DFT results

| compound | symmetry | theory | migration barrier for F by vacancies along the easiest path [eV] |
|---|---|---|---|
| PrIF2 | R-3m | r2SCAN+rVV10 (on a learned potential's structures, which DFT didn't relax again where its forces were small, with any size correction from that potential's own relaxations) | 0.32 |